DFT results

ZrSi2 (space group Cmcm), aluminum-on-silicon substitution (Al_Si), Si site, Wyckoff 4c, nearest neighbor Si, dNN = 2.60 Å
functional: RPBE
remark: not checked against measurements
formation energy above that of the most favorable Al site, at the Zr-rich extreme where the formation energy of a native defect falls to zero: 0.00 eV
formation energy above that of the most favorable Al site, at the Si-rich extreme where the formation energy of a native defect falls to zero: 0.20 eV
formation energy relative to the most stable Al site, at the midpoint of the chemical potential range: 0.00 eV